First-principles data

| Compound | System | Theory | Remark | d_min(H_molecule–O_surface) [angstrom] | Vertical position of the precursor's Hf atom relative to the topmost non-hydrogen atom of the unperturbed layer, positive above [angstrom] | Q_Bader(adsorbate) [e] |
|---|---|---|---|---|---|---|
| amorphous SiO2 with 4.1 OH per nm² | tetrakis(dimethylamido)hafnium adsorbed on a full inhibitor layer of bis(dimethylamino)dimethylsilane (bound by SiMe2(NMe2)2 + H* → SiC4H12N* + C2H7N; 2.1 per nm²), less one molecule per cell,, 1.45 nm² cell | r2SCAN+rVV10 | one patch of a glass that a learned potential made; the reference layer relaxed to a lower form; the slab has a lower form | 2.40 | 0.4 | 0.02 |